Simulation summary

MS0 run on Rb₂HgF₆ [Fm-3m] finished: power reflection coefficient at 589 nm = 23.32 %, RI at 589 nm = 2.358, imaginary refractive index (589 nm) = 1.012, RI at 193 nm = 1.523, imaginary refractive index (193 nm) = 0.005